1. RbNaTeBr6(11-20) surface (space group No. 149), 11.0 Å thick layer: HSE06 hybrid DFT electron affinity 4.99 eV
2. BaCaAu2As2(11-20) surface (space group No. 164), 4.5 Å thick layer: optB88-vdW electron affinity 3.23 eV
3. RbNaTlBi(11-20) surface (space group No. 160), 5.3 Å thick layer: HSE06 hybrid DFT electron affinity 1.67 eV
4. Cd2OS(0 1 0) surface (space group No. 8), 7.7 Å thick layer: r2SCAN+D3(BJ) electron affinity 4.52 eV
5. RbK2Bi(11-20) surface (space group No. 187), 9.3 Å thick layer: HSE06 hybrid DFT electron affinity 2.62 eV
6. GaAl4PAs4(1 0 0) surface (space group No. 44), 6.0 Å thick layer: r2SCAN meta-GGA electron affinity 4.95 eV
7. HfSn4SSe9 (space group No. 8), two-dimensional structure, 2-layer: HSE06+D3 (remark: doubtful) electron affinity 5.36 eV
8. SrSiV2O8(10-10) surface (space group No. 147), 4.6 Å thick layer: BEEF-vdW electron affinity 5.50 eV
9. InGa4As2Sb3(11-20) surface (space group No. 160), 6.4 Å thick layer: DFT (PBEsol) electron affinity 4.67 eV
10. KP (space group P212121), (100) surface, 9.0 Å film: r2SCAN meta-GGA electron affinity 2.33 eV
11. wolframite-type nickel molybdate(0 0 1) surface, 9.7 Å thick layer: r2SCAN meta-GGA (remark: not the ground state) electron affinity 5.63 eV
12. NiTa2F12 (space group P-1), sheet, 2 layers: rVV10 electron affinity 6.26 eV
13. In2AlNAs2(1 0 0) surface (space group No. 119), 7.9 Å thick layer: HSEsol electron affinity 4.55 eV
14. BiGaSe3(0 1 0) surface (space group No. 11), 11.7 Å thick layer: DFT (PBEsol) (remark: doubtful: the cells may differ in a second way, such as a distortion that only some of them made, so their differences needn't come from the stated change) electron affinity 4.24 eV
15. MgZrO3 (space group R-3), (0001) surface, 9.4 Å film: DFT-LDA electron affinity 1.45 eV
16. Cs2SeCl6 (cesium hexachloroselenate) (space group No. 225), (1 1 0) face, 7.3 Å thick layer: MS0 electron affinity 3.54 eV
17. FePSe(0 0 1) surface (space group No. 14), 10.6 Å thick layer: r2SCAN meta-GGA electron affinity 5.06 eV
18. Tl2GeF6 (thallium hexafluorogermanate) (space group No. 225), (1 1 0) face, 12.0 Å thick layer: DFT (PBEsol) electron affinity 3.13 eV
19. CuAsO2, sheet: HISS electron affinity 1.70 eV
20. Hg2Zn2SeTe3(11-20) surface (space group No. 156), 8.7 Å thick layer: HSE06 hybrid DFT electron affinity 3.92 eV
21. BaCuSbSe3(0 1 0) surface (space group No. 11), 8.2 Å thick layer: TASK electron affinity 2.26 eV
22. Sr2Sb2Te(1 0 0) surface (space group No. 139), 8.6 Å thick layer: v2-sregTM electron affinity 3.86 eV
23. Ag3PTe4 (space group Pmn21), (110) surface, 11.3 Å film: vdW-DF electron affinity 4.04 eV
24. TaMoReSe6, sheet: HSE06 hybrid DFT electron affinity 4.00 eV